First-principles data

Compound & System & Method & Remark & Result \\
\hline
gaseous TMCTS & name: 2,4,6,8-tetramethylcyclotetrasiloxane & r²SCAN-D4//ωB97X-D3(BJ) & this method's mean absolute error is over its lab check's limit & vertical IP 9.10 eV \\
gas-phase dissociative ionization e⁻ + SiMe2(NiPr2) → SiMe2⁺ + NiPr2 + 2 e⁻ & - & r²SCAN-D4//ωB97X-D3(BJ) & not checked against measurements & 0 K thermochemical limit for the reaction 10.31 eV \\
In-Ga-Zn oxide (amorphous, 4:2:3 metal atomic ratio) & O atom (neighbours Ga at 1.92 Å (which has 4 O), Zn at 1.94 Å (4 O), Ga at 1.98 Å (5 O), In at 2.63 Å (5 O); 3.35 Å from the defect) at an O vacancy (charge 0; the missing O was bonded to 2 In and 1 Ga; nearest metals Ga at 1.4 Å, In at 1.8 Å, In at 2.3 Å, Zn at 2.7 Å and Zn at 3.4 Å) & HSE06 ΔSCF on r²SCAN geometries & not checked against measurements; a learned potential made the glass & core-electron binding energy shift ΔCEBE of O 1s from the O mean in the defect-free film -0.17 eV \\
pair of neutral Nb and Ru atoms in vacuum & lowest electronic state found, spin-unrestricted & scalar-relativistic r²SCAN & - & spin-squared expectation value ⟨S²⟩ at 0.7 Å 3.76; spin-squared expectation value ⟨S²⟩ at 0.8 Å 0.77; spin-squared expectation value ⟨S²⟩ at 0.9 Å 0.77; spin-squared expectation value ⟨S²⟩ at 1 Å 0.77; spin-squared expectation value ⟨S²⟩ at 1.1 Å 0.80; spin-squared expectation value ⟨S²⟩ at 1.2 Å 0.94 \\
In-Ga-Zn oxide (amorphous, 1:3:2 metal atomic ratio) & O atom (bonded to 2 In and 2 Ga; 2.89 Å from the defect) at an O vacancy holding one H (charge -1; as H on metal; the missing O was bonded to 1 In, 1 Ga and 2 Zn; nearest metals Zn at 1.4 Å, Ga at 1.6 Å, Zn at 2.3 Å, In at 2.4 Å and Ga at 3.4 Å) & HSE06 on r²SCAN geometries & such values missed their lab check; a learned potential made the glass; it may ionize in a larger cell; metals trap two of the electrons, and in HSE06 such forms are almost never as stable as charge +1 & C_Q(¹⁷O) 1.65 MHz \\
thermal ALD of RhSi on Si-terminated MnP-type RhSi(011) (axes b < a < c) from RhH(PF3)4, then SiH4, then H2 & doses: 10 Pa for 2 s then 100 Pa for 10 s then 100 Pa for 10 s, with 5 s purges & a mean-field microkinetic model on optB88-vdW//rev-vdW-DF2 (worse than guessing on published processes) & this model missed its lab check; growth from the precursor alone may be false; some by-products' volatility is assumed; no growth of RhSi, with solid SiP favoured; that may be false, as this functional puts deposition too far uphill; not yet steady & net GPC (Rh, 200 °C) 0.049 atoms/nm²; net GPC (Si, 200 °C) 0.065 atoms/nm² \\
Si(111) with one H bonded to every outermost Si atom & etch step (*Si)2Si(OH)2 + H2O(g) + H2O(g) → (*Si)Si(OH)3 + *SiH + H2O(g) (H2O breaking the Si-Si back bond, with a second H2O as the proton's relay; once the site has reacted with 1 H2O), 1.15 nm² cell & r²SCAN+rVV10 & this method missed its lab check on barriers; a higher saddle may lie on the way; other bonds change too & E_act relative to an intermediate state 1.72 eV; transition-state energy vs. reactants at infinite separation 0.42 eV; energy barrier of the back reaction from an intermediate 1.54 eV \\
Σ51 (117)[1-10] symmetric tilt grain boundary in fcc Ir & - & DFT (r2SCAN) & - & nearest-neighbor Ir-Ir distance (shortest) 2.55 Å \\
uncovered (111) face of CoSi₂ with a terminal silicon–cobalt–silicon trilayer & C atom (in C2F3O; bonded to 3 F and C) of reacted CF3COOH (split into OH (on Co and Si) and C2F3O (on Co and Si)), coverage 0.91 per nm² & r²SCAN on r²SCAN+rVV10 geometries & other products may be lower & ground-state QTAIM charge of C 1.87 e; C Bader charge (core-hole state, incl. hole charge) 0.85 e; Bader electrons gained by the adsorbate upon core-hole creation (overestimates the charge transfer) 0.72 \\
a-Si₃N₄ with 4.3 NH₂/nm² and 4.3 NH/nm² & reaction N-H* + Ru(tmm)(CO)3 → N-Ru(CO)3(tmm·H)* (Ru(tmm)(CO)3 = tricarbonyl(trimethylenemethane)ruthenium) at a full inhibitor layer of hexafluoroacetylacetone (enol) (bound by Hhfac + NH2* → C5HO2F6* + NH3; 1.7 per nm²), 1.16 nm² cell & HSE06-D3(BJ)//r²SCAN+rVV10 & not checked against measurements; from a constrained structure, not a true saddle; its edge-sharing tetrahedra may be unusually reactive; one patch of a glass that a learned potential made; the slab has a lower form & E_TS − E(separated reactants) 2.50 eV; activation barrier from the adsorbed state 2.95 eV; change in transition-state energy due to the inhibitor (inhibited − uninhibited, most favorable site on each) 2.15 eV \\
amorphous-phase InGaZnO₄ & O atom (bonded to 4 In; 3.67 Å from the defect) at an O vacancy holding one H (charge -1; as H on metal; the missing O was bonded to 2 Ga and 1 Zn; nearest metals In at 2.0 Å, In at 2.1 Å, In at 2.4 Å, Ga at 2.8 Å and Ga at 3.5 Å) & HSE06 on r²SCAN geometries & such values missed their lab check; a learned potential made the glass; it may ionize in a larger cell; metals trap two of the electrons, and in HSE06 such forms are almost never as stable as charge +1 & C_Q(¹⁷O) -1.19 MHz \\
wurtzite zinc oxide & Bi at the Zn position (Bi_Zn), in its lowest form at each charge & hybrid DFT (HSE06) & not checked against measurements & hydrostatic strain-induced shift in formation energy for charge state q = +2 at ΔV/V = -1.5%, with E_F at the valence band maximum 235 meV; hydrostatic strain-induced shift in formation energy for charge state q = +2 at ΔV/V = +1.5%, with E_F at the valence band maximum -229 meV; ΔE_form (-2% biaxial strain, (001) plane, q = +2, E_F at VBM) 398 meV; ΔE_form (+2% biaxial strain, (001) plane, q = +2, E_F at VBM) -462 meV; change in defect formation energy at -1% strain under uniaxial stress along [100], charge state +2, Fermi level at the VBM 93 meV; change in defect formation energy at +1% strain under uniaxial stress along [100], charge state +2, Fermi level at the VBM -31 meV \\